First-principles data

Co4FeZr (F-43m), platinum replacing iron, substituted fraction x = 1/4
functional: DFT-PBEsol
D(E) averaged from about 0.4 eV below to about 0.4 eV above E_F: 1.211 states/eV per atom
spin polarization near E_F: -62.29 %
total magnetic moment per cell: 28.04 μ_B
highest spin magnetic moment among all atomic sites: 2.832 μ_B